Simulation summary

Cu2O(100) with 5.6 bridging OH per nm² (a model of copper's native oxide), carrying the product of O-H* + MoOF4 → O-MoOF3* + HF, reaction MoOF3* + H2 → MoHOF2* + HF, 1.43 nm² cell | r²SCAN+rVV10 (remark: the precursor's own reaction is doubtful) | Bader charge of the reacting Mo atom at the transition state: 2.49 e | Bader charge of the reacting F atom at the transition state: -0.76 e
amorphous Ta2O5 with 4.7 OH per nm², carrying the product of O-H* + Mo(NMe2)4 → O-Mo(NMe2)3* + HNMe2 (with further changes of bonds), reaction Mo(NMe2)2(NMe2·H)* + H2 → MoH(NMe2)(NMe2·H)* + HNMe2, A = 1.27 nm² per cell | r²SCAN+rVV10 (remark: one patch of a glass that a learned potential made; the precursor's own reaction is doubtful; the slab has a lower form) | Bader charge of the reacting Mo atom at the transition state: 2.10 e | Bader charge of the reacting N atom at the transition state: -1.15 e
AlN(0001), with NH2 on three in four of the top Al atoms and NH3 on the rest, carrying the product of N-H* + MoO2Br2 → N-MoO2Br* + HBr, reaction MoO2Br* + H2 → MoHOBr(OH)*, 1.00 nm² cell | r²SCAN+rVV10 (remark: the polar slab has an unscreened field; the precursor's own reaction is doubtful; the reference surface relaxed to a lower form) | Bader charge of the reacting Mo atom at the transition state: 2.35 e | Bader charge of the reacting O atom at the transition state: -1.05 e
bare Ru(10-10), reaction MoO2Cl2 → MoO2Cl* + Cl* at a full inhibitor layer of aniline (bound by aniline → C6H6N* + ½ H2; 3.3 per nm²), 0.92 nm² cell | r²SCAN+rVV10 (remark: an unconfirmed saddle; r2SCAN+rVV10's magnetism here may be an artefact; the inhibitors move aside, over an unknown barrier) | Bader charge of the reacting Mo atom at the transition state: 2.38 e | Bader charge of the reacting Cl atom at the transition state: -0.56 e
clean W(110) surface, reaction MoO2Br2 → MoO2Br* + Br* at a full inhibitor layer of (dimethylamino)trimethylsilane (bound by SiMe3(NMe2) → SiC5H14N* + ½ H2; 2.0 per nm²), less one molecule per cell,, A = 1.48 nm² per cell | r²SCAN+rVV10 | Bader charge of the reacting Mo atom at the transition state: 1.07 e | Bader charge of the reacting Br atom at the transition state: -0.55 e
clean Rh(111) surface, reaction MoO2Cl2 → MoO2Cl* + Cl* at a full inhibitor layer of butanethiol (bound by BuSH → C4H9S* + ½ H2; 7.0 per nm²), less one molecule per cell,, A = 0.99 nm² per cell | r²SCAN+rVV10 (remark: r2SCAN+rVV10's magnetism here may be an artefact; the reference layer relaxed to a lower form) | Bader charge of the reacting Mo atom at the transition state: 2.11 e | Bader charge of the reacting Cl atom at the transition state: -0.44 e
clean Mo(110) surface, reaction WCl5 → WCl4* + Cl*, A = 1.12 nm² per cell | r²SCAN+rVV10 (remark: a structure isn't fully relaxed) | Bader charge of the reacting Mo atom at the transition state: 0.17 e | Bader charge of the reacting W atom at the transition state: 1.24 e | Bader charge of the reacting Cl atom at the transition state: -0.62 e
hydroxylated (0001) surface of wurtzite ZnO with 5.6 bridging OH groups per nm², reaction O-H* + MoCl5 → O-MoCl4* + HCl, A = 1.08 nm² per cell | r²SCAN+rVV10 (remark: the polar slab has an unscreened field; the saddle may be that of another motion) | Bader charge of the reacting Mo atom at the transition state: 2.20 e | Bader charge of the reacting Cl atom at the transition state: -0.32 e